DFT results

bismuth scandium sulfide (BiSc6S4) (Cmcm) by r2SCAN → density 4.65 g/cm³, energy above the convex hull of competing phases 17 meV per atom, atomisation energy per atom 5.19 eV/atom, DOS at the Fermi level 0.52 per eV per atom
thallium nickel sulfide (TlNi2S2) (I4/mmm) by r2SCAN → density 6.97 g/cm³, energy above the convex hull of competing phases 55 meV per atom, atomisation energy per atom 3.85 eV/atom, DOS at the Fermi level 0.66 per eV per atom
Zr4CuC2N (R-3m) by r2SCAN → density 6.82 g/cm³, energy above the convex hull of competing phases 90 meV per atom, atomisation energy per atom 6.84 eV/atom, DOS at the Fermi level 0.51 per eV per atom
erbium silver telluride (ErAgTe2) (P-421m) by r2SCAN+rVV10 → density 7.68 g/cm³, energy above the convex hull of competing phases 1 meV per atom [observed: density = 7.6 g/cm³ (tetragonal, AgGdTe2 type, single crystal, X-ray)]